We ran G0W0@ωB97X-D3(BJ)//ωB97X-D3(BJ) on gaseous SiMe3(NCO) (name: (isocyanato)trimethylsilane) (remark: not checked against measurements) and found that its binding energy of occupied level 11 counted down from the HOMO, degenerate levels counted once is 22.4 eV, its binding energy of occupied level 12 counted down from the HOMO, degenerate levels counted once is 23.5 eV, its binding energy of occupied level 13 counted down from the HOMO, degenerate levels counted once is 28.7 eV and its binding energy of occupied level 14 counted down from the HOMO, degenerate levels counted once is 32.9 eV.